According to vdW-DF-C09, Ge-site Ru in half-Heusler TiPtGe [F-43m] (1 out of 8) (remark: doubtful: it includes the strain energy of another functional's geometry) has a substitution energy of 3.98 eV. According to LDA, Si-site In in post-perovskite magnesium metasilicate (1 out of 12) (remark: doubtful: it includes the strain energy of another functional's geometry) has a substitution energy of 6.84 eV. According to PET-OMat-S (machine-learned potential), vanadium-site Mn (8-fold site) in V5CAs3 [P6_3/mcm] (1 out of 20) has a substitution energy of 0.42 eV. According to SevenNet-0 (machine-learned potential), O-site H in LiNbO3-type magnesium titanium trioxide [R3c] (1 out of 24) has a substitution energy of 4.18 eV.